First-principles data

Zn3MnSe4 (P-43m) by DFT-r2SCAN → energy above hull (E_hull) 123 meV/atom, cohesive energy of the solid 2.97 eV atom⁻¹, mass per unit volume 4.99 g/cm^3
NaAsF6 (Fm-3m, #225) by DFT-r2SCAN → shear modulus 10.6 GPa, Young's modulus E 28.0 GPa, Poisson's ratio 0.32, mass per unit volume 2.74 g/cm^3, bulk modulus (K) 25.8 GPa, universal anisotropy index A^U 6.5
Fr2NaGa3F12 (R-3m, #166) by DFT-r2SCAN → splitting of the top two valence bands 0.00 eV
LaAgSbF (P4/nmm, #129) by DFT-r2SCAN → V_zz at the Sb nucleus 10.7 ×10²¹ V/m², η of the EFG at Sb 0.00, unsigned quadrupole coupling constant (QCC) of Sb 141 MHz, highest ν_NQR(Sb) 42.2 MHz, V_zz at the F nucleus -0.47 ×10²¹ V/m², η of the EFG at F 0.00
Rb2Gd4Cu4S9 (C2/m) by r²SCAN shifted to the HSE06 gap → calculated absorption threshold measured from the band-gap energy 0.88 eV, direct absorption onset at α = 10 μm⁻¹ 3.01 eV, direct-transition absorption coefficient α(589 nm) 0.33 per μm, ideal solar cell efficiency η (thickness L = 0.5 μm, direct absorption) 10.1 %
Sm2Cu2In (P4/mbm, #127) by DFT-r2SCAN → n(Sm 5d) per atom summed over filled states 2.3, centroid of the occupied Sm 5d PDOS (E_F = 0) -2.07 eV, n(Cu 3d) per atom summed over filled states 9.7, centroid of the occupied Cu 3d PDOS (E_F = 0) -3.32 eV, n(In 5s) per atom summed over filled states 1.2, centroid of the occupied In 5s PDOS (E_F = 0) -5.62 eV
LaSc3Fe (Pm-3m, #221) by DFT-r2SCAN → largest sphere-integrated spin magnetisation 0.86 μ_B
Ti3Co2Sn3 (P-62m, #189) by DFT-r2SCAN → interband contribution to ε_2 at 3 eV 20, interband contribution to ε_2 at 5 eV 10
Bi2FeGaO6 (P21/c, #14) by r²SCAN+U → average volume per atom 12 Å³ per atom
La3RhO7 (Cmcm) by r²SCAN shifted to the HSE06 gap → refractive index along the a axis at 589 nm 3.09, refractive index along the b axis at 589 nm 3.05, n (E ∥ c, λ = 589 nm) 2.90
LaRh2In (P4/mmm, #123) by DFT-r2SCAN → n(In 5s) per atom summed over filled states 1.1, centroid of the occupied In 5s PDOS (E_F = 0) -6.48 eV, n(In 5p) per atom summed over filled states 2.0, centroid of the occupied In 5p PDOS (E_F = 0) -3.13 eV
MgH4C4O6 (I222, #23) by DFT-r2SCAN → bandgap pressure coefficient α_P -58.5 meV/GPa, calculated volumetric deformation potential of the energy gap 2.72 eV, calculated direct-gap volume deformation potential a_V 2.20 eV, bulk modulus (K) 46.5 GPa
CsUTeO6 (Imma, #74) by DFT-r2SCAN → net magnetic moment μ 0.0 μB/atom
Ag2Co3(P2O7)2 (P-1, #2) by r²SCAN+U → n(Ag 4d) per atom summed over filled states 9.9, barycentre of the filled part of the Ag 4d band referenced to the valence band edge E_v -1.39 eV, n(Co 3d) per atom summed over filled states 7.2, barycentre of the filled part of the Co 3d band referenced to the valence band edge E_v -2.57 eV, n(P 3p) per atom summed over filled states 1.1, barycentre of the filled part of the P 3p band referenced to the valence band edge E_v -6.26 eV
RuRh3Zn2 (P4/mmm) by DFT-r2SCAN → mean atoms-in-molecules (AIM) charge on Ru 0.21 e, mean atoms-in-molecules (AIM) charge on Rh -0.35 e, mean atoms-in-molecules (AIM) charge on Zn 0.41 e
NbCo2B2 (I4/mmm, #139) by DFT-r2SCAN → real part of the relative permittivity at 633 nm -1.8, Im(ε) at 633 nm 22